## Rb₂NaIn₃Te₆ in Ibam, temperature: 300
self-consistent phonons (a learned potential corrected by r2SCAN+rVV10, on DFT's structure as the potential relaxed it when warm) results
lowest temperature of dynamical stability from SCPH with an r2SCAN-corrected MLIP: 0.0 K
anharmonicity score at room temperature for classical nuclei from SCPH with an r²SCAN-corrected ML potential: 0.25